Computed values

LAK on r2SCAN geometries gives a Ga atom (bonded to 5 O at 1.88 to 2.29 Å) in a-InGaZnO4 at a low density of 5.53 g/cm³ (defect-free, melt-quenched sample 4) (remark: such values missed their lab check; a learned potential made the glass) a quadrupole interaction constant C_Q of the ⁷¹Ga nucleus of 6.7 MHz.